α-quartz SiO2 [P3221], Mg on Si's site next to interstitial Na, charge -1, atom: Mg with 4 O at 1.84 to 1.94 Å and 1 Na at 2.63 Å, part of the defect by r2SCAN ΔSCF (remark: such values missed their lab check, which had only other elements; the frozen core may make Mg's shifts 10 to 20% too large) -> Mg 2p BE shift referenced to the magnesium-on-silicon defect with charge -2 1.31 eV, Mg 2p initial-state CLS vs. Mg_Si (q = -2) 1.31 eV, final-state screening term in ΔEB(Mg 2p) relative to Mg_Si(q = -2) 0.00 eV
germanium-doped AlP (F-43m) with a dopant concentration of 7.6×10²⁰ atoms/cm³ (3.12% of the phosphorus replaced), regular array of uncharged dopant atoms, r2SCAN-optimized cell of the undoped host, site point group -43m, spin-orbit effects omitted by TASK on r2SCAN geometries (remark: not checked against measurements; another form is close in energy, and other methods may prefer it; its carriers are neither clearly free nor bound; the valence band edge is ill-defined) -> shift due to doping of the lowest-energy minority-spin level arising from the splitting of the valence band maximum (VBM) -0.231 eV, spectral weight of the lowest-lying minority-spin level derived from the valence-band edge 52 %, doping-induced shift of the second-lowest level of the split valence band edge (minority spin) 0.474 eV, 2nd-lowest Ev sublevel spectral weight (minority spin) 47 %
hydroxylated m-ZrO2(-111) surface at a bridging OH coverage of 4.5 nm⁻², band of the antisymmetric Si-C stretch of CH3 bonded to Si (mixed with the rock of CH3 bonded to Si; 2 modes per cell) at the reacting site after the step O-H* + SiMe3(NMe2) → O-SiMe3* + HNMe2, lateral cell size 1.3 nm² by r2SCAN+rVV10 (remark: such values missed their lab check in r2SCAN+rVV10; the product may have lower forms) -> intensity-weighted centroid of the harmonic frequencies 684 cm^-1, harmonic frequency with H replaced by D 560 cm^-1
a-Al2O3 surface, F surface density 7.2 nm⁻², ligand transfer F* + AlCl3 → Cl* + AlFCl2, which hands Cl to a top Al atom (originally bonded to 2 O and 2 F), lateral cell area of 1.11 nm² by HSE06-D3(BJ)//r2SCAN+rVV10 (remark: r2SCAN+rVV10 missed its lab check on barriers; one patch of a glass that a learned potential made; the barrier may be largely the molecule's release from another site; the surface is metastable, as it has a lower form) -> E(TS) − E(adsorbed state) 0.98 eV, saddle-point energy relative to the separated reactants -1.09 eV, reverse activation barrier relative to the adsorbed products 0.72 eV, max_(i<j) (Ej − Ei) along the reaction path, including desorption 2.03 eV
dimer-reconstructed Si(100)-(2×1) surface with each dimer atom capped by one H, etch step (*Si)2(*SiH)SiF + HF(g) + HF(g) → (*Si)(*SiH)SiF2 + *SiH + HF(g) (HF breaking the Si-Si back bond, with a second HF as the proton's relay), lateral cell area of 1.18 nm² by r2SCAN+rVV10 (remark: the relay never takes the proton) -> ZPE correction to the activation energy from the adsorbed state -0.15 eV, ZPE(TS) − ZPE(separated reactants) 0.00 eV
gas-phase dissociative ionization e⁻ + Pt(CO)2(CNMe) → Pt(CO)2⁺ + CNMe + 2 e⁻, CNMe: methyl isocyanide by CCSD(T)//ωB97X-D3(BJ) (remark: not checked against measurements) -> thermochemical onset at 0 K 10.15 eV
amorphous oxide with a metal composition of In:Ga:Zn = 2:3:1, Ga atom (with a share of the trapped electrons; neighbours O at 1.86, 1.88 and 1.89 Å; nearest metal Zn at 2.45 Å; 1.65 Å from the defect) at an O vacancy (charge 0; the missing O was bonded to 2 In, 1 Ga and 1 Zn; nearest metals Zn at 1.6 Å, Ga at 1.7 Å, In at 2.4 Å, In at 2.6 Å and In at 3.5 Å) by LAK ΔSCF on r2SCAN geometries (remark: not checked against measurements; a learned potential made the glass) -> Ga 2p chemical shift in binding energy, referenced to the average of all Ga sites in the defect-free film -0.70 eV
W adatom on V(110) by DFT-PBEsol -> shortest distance to an V atom at the transition state of the lowest-barrier hop 2.25 Å, zTS − z_top(clean) for the lowest-barrier hop 1.67 Å, Bader charge at the saddle point of the lowest-barrier hop -0.53 e, magnitude of the adatom's Hirshfeld spin moment at the transition state of the lowest-barrier hop 0.00 μ_B
amorphous indium gallium oxide with an atomic In:Ga ratio of 1:5, O atom (bonded to 1 In and 2 Ga; 3.37 Å from the defect) at interstitial H (charge +1; as a hydroxyl; nearest metals Ga at 2.4 Å, Ga at 2.5 Å, Ga at 2.6 Å, In at 2.8 Å and Ga at 2.8 Å) by HSE06 on r2SCAN geometries (remark: such values missed their lab check; a learned potential made the glass) -> NQCC C_Q for ¹⁷O -5.00 MHz
SiO2/Si(111) stack, O atom (bonded to 2 Si at 1.62 to 1.65 Å with an angle of 137°; 3.8 Å from the defect's centre; 0.5 Å into the amorphous SiO2 from the interface) at a Si dangling bond (backed by three Si, a centre of the Pb family) (charge +1; 1.5 Å into the Si from the interface) in a stack by HSE06 ΔSCF (remark: atoms' shifts narrowly missed their lab check; one small model of the interface) -> O 1s binding energy shift relative to the average inside the defect-free amorphous SiO2 -0.71 eV
amorphous oxide with a metal composition of In:Ga:Zn = 1:4:1, O atom (neighbours Ga at 1.81 Å (which has 4 O), Zn at 1.92 Å (4 O), Ga at 1.97 Å (3 O); 3.49 Å from the defect) at an O vacancy with one H 3.1 Å away (charge -1; as H on metal; the missing O was bonded to 3 Ga; the metals nearest to the vacant site are Ga at 1.6 Å, Ga at 2.3 Å, Ga at 2.6 Å, Ga at 3.0 Å and Zn at 3.2 Å) by HSE06 ΔSCF on r2SCAN geometries (remark: not checked against measurements; a learned potential made the glass; it may ionize in a larger cell; metals trap two of the electrons, and in HSE06 such forms are almost never as stable as charge +1; includes a lasting rearrangement of the glass; without the cell's charged background, about 0.2 eV higher per unit of positive charge) -> O 1s chemical shift in binding energy, referenced to the average of all O sites in the defect-free film -0.36 eV
WOCl4 on silicon-terminated tetragonal WSi2(112) with a pre-existing N(CH3)2 coverage of 3.2 per nm², simulation cell of 1.24 nm² in the surface plane by RPBE//rev-vdW-DF2 (remark: the same calculation in rev-vdW-DF2 missed its lab check on clean surfaces; an adsorbed state may be short-lived) -> change in adsorption energy relative to the clean surface (positive = weaker binding) 1.11 eV